With RPBE, we obtain for O at the Σ3 (111)[1-10] symmetric tilt grain boundary in bcc Mo (1.45 solute atoms per nm²) (remark: the same calculation in r2SCAN missed its lab check) a min. E_seg, E(most stable segregation site) − E(most stable site in bulk Mo) of -2.37 eV.